Simulation summary

According to DFT (PBE), ordered PbZr0.5Ti0.5O3 (Pmm2) ((100) in-plane biaxial strain of -1.5%) has an E_strained − E_unstrained of 3.767 meV per atom and a mean biaxial stress (tension positive) of -2.792 GPa.
At the DFT (PBE) level, cinnabar HgTe (+1% biaxial strain parallel to (0001), zero out-of-plane strain) shows an E_strained − E_unstrained of 0.359 meV per atom and a mean biaxial stress (tension positive) of 0.158 GPa.
According to SevenNet-l3i5 (machine-learned potential), LiKTe (P4/nmm) ((001) in-plane biaxial strain of -1%) has an E_strained − E_unstrained of 0.616 meV per atom and a mean biaxial stress (tension positive) of -0.326 GPa.
At the SevenNet-0 (machine-learned potential) level, TiNbCo6 (P4/mmm) (+2% uniaxial strain along [001]) shows an E_strained − E_unstrained of 1.335 meV per atom and a uniaxial stress (tension positive) of 1.827 GPa.
At the MEAM (force field) level, CoMn (P4/mmm) ((110) in-plane biaxial strain of -3%) shows an E_strained − E_unstrained of 13.42 meV per atom and a mean biaxial stress (tension positive) of -6.584 GPa.
At the DFT (PBEsol) level, WZrTe8 (P422) (+3.6% biaxial strain parallel to (001), zero out-of-plane strain) shows an E_strained − E_unstrained of 21.14 meV per atom and a mean biaxial stress (tension positive) of 2.972 GPa.
At the PET-MAD-S 1.6 (machine-learned potential) level, InBAsSb (Pmm2) ((001) in-plane biaxial strain of +1%) (remark: doubtful: it relaxed to a cell whose proportions differ from the given one's by over 8%) shows an E_strained − E_unstrained of 1.281 meV per atom and a mean biaxial stress (tension positive) of 0.903 GPa.
At the SevenNet-0+D3(BJ) (machine-learned potential) level, ordered SnS1.5Se0.5 (Pmc21) (uniaxially strained by +2% along [010], zero transverse strain) shows an E_strained − E_unstrained of 2.731 meV per atom and a uniaxial stress (tension positive) of 1.838 GPa.
At the MACE-MPA-0 (machine-learned potential) level, Zn3Mn2VTi2 (Amm2) ((001) in-plane biaxial strain of +2%) shows an E_strained − E_unstrained of 2.654 meV per atom and a mean biaxial stress (tension positive) of 1.509 GPa.
According to MACE-MPA-0 (machine-learned potential), PdAgCo2 (P-6m2) (uniaxial strain ε = +1.6% along [1-100]) has an E_strained − E_unstrained of 1.901 meV per atom and a uniaxial stress (tension positive) of 2.698 GPa.
According to CHGNet 0.3.0 (machine-learned potential), ordered Sn0.5Ge0.5O2 (Cmmm) ((010) in-plane biaxial strain of +3%) has an E_strained − E_unstrained of 27.96 meV per atom and a mean biaxial stress (tension positive) of 12.39 GPa.
At the DFT (PBEsol) level, Sc5InYN7 (Cm) (+2% biaxial strain parallel to (001), zero out-of-plane strain) (remark: doubtful) shows an E_strained − E_unstrained of 13.22 meV per atom.
At the PET-OMat-S (machine-learned potential) level, BiPbO2Cl (Cmcm) (+4.5% shear, axes [010] and [001]) shows an E_strained − E_unstrained of 1.337 meV per atom and a shearing stress (τ) of 0.498 GPa.
According to MACE-MPA-0 (machine-learned potential), ordered Sn0.1Si0.4Ge0.5 (R3m) ((11-20) in-plane biaxial strain of +1%) has an E_strained − E_unstrained of 2.043 meV per atom and a mean biaxial stress (tension positive) of 1.396 GPa.
According to MACE-MPA-0 (machine-learned potential), GdB12 (Fm-3m) (uniaxial strain ε = +1% along [110]) has an E_strained − E_unstrained of 0.905 meV per atom and a uniaxial stress (tension positive) of 3.556 GPa.
At the PET-OMat-S (machine-learned potential) level, ordered Hf0.6Ti0.4N (R-3m) (uniaxial strain ε = +1% along [0001]) shows an E_strained − E_unstrained of 1.119 meV per atom and a uniaxial stress (tension positive) of 3.240 GPa.
According to PET-MAD-S 1.6 (machine-learned potential), ordered In0.4Ga0.6P0.2Sb0.8 (R3m) (-3% biaxial strain parallel to (10-10), zero out-of-plane strain) has an E_strained − E_unstrained of 21.13 meV per atom and a mean biaxial stress (tension positive) of -4.054 GPa.
At the SevenNet-l3i5 (machine-learned potential) level, CoNiSi2 (Pmn21) (+1.12% shear strain between [001] and [010]) (remark: doubtful: it relaxed to a cell whose proportions differ from the given one's by over 8%) shows an E_strained − E_unstrained of 0.288 meV per atom and a shearing stress (τ) of 0.717 GPa.
At the DFT (PBEsol) level, ordered Hf0.25Zr0.75O2 (I-42m) (uniaxial strain ε = -2% along [110]) shows an E_strained − E_unstrained of 3.433 meV per atom and a uniaxial stress (tension positive) of -4.910 GPa.
At the rSCAN level, AlB3As4 (P-43m) ((001) in-plane biaxial strain of -1.5%) (remark: doubtful: it includes the strain energy of another functional's geometry) shows an E_strained − E_unstrained of 7.003 meV per atom.
At the PET-MAD-S 1.6 (machine-learned potential) level, PdPtF8 (C2) (uniaxial strain ε = +0.5% along [100]) shows an E_strained − E_unstrained of 0.037 meV per atom and a uniaxial stress (tension positive) of 0.188 GPa.
According to PET-OMAD-S+D3(BJ) (machine-learned potential), ScInO3 (R3c) (-1.5% biaxial strain in the (10-10) plane) has an E_strained − E_unstrained of 4.059 meV per atom and a mean biaxial stress (tension positive) of -3.630 GPa.
At the rigid-ion Morse (force field) level, Ba2SrTi3O9 (P4mm) (+1.5% biaxial strain in the (100) plane) (remark: doubtful) shows an E_strained − E_unstrained of 3.686 meV per atom and a mean biaxial stress (tension positive) of 3.061 GPa.
At the PET-OMAD-S (machine-learned potential) level, ordered Na0.5Li0.5AsSe2 (Cm) (uniaxially strained by +2% along [010], zero transverse strain) shows an E_strained − E_unstrained of 2.370 meV per atom and a uniaxial stress (tension positive) of 1.662 GPa.